| Formula | Space group | Case | Method | Remark | Result |
|---|---|---|---|---|---|
| S1 Sb2 Se1 Te1 | - | V$_\text{S}^{0}$ center (site 1 of 2) in a sheet, 20-atom supercell, referenced to the pure elements | PET-MAD-S 1.6 (machine-learned potential) | - | formation energy 1.54 eV |
| ordered PbS$_{0.25}$Se$_{0.25}$Te$_{0.5}$ | Pm, No. 6 | - | HSE | - | calculated widest gap near the Fermi level 0.677 eV; calculated gap between filled and empty levels 0.677 eV |
| Ag1 P2 Sc1 Se6 | P$\bar{3}$1c, No. 163 | two-dimensional structure, 3L | HSE06+D3 | - | mean distance to the nearest neighbour 2.308 Å |
| intermetallic Nb$_4$Ru$_5$Zn | P4/mmm, No. 123 | (101)-oriented surface, thickness t = 12.3 Å | HSE | doubtful: it includes the strain energy of another functional's geometry | surface energy 2.55 J/m² |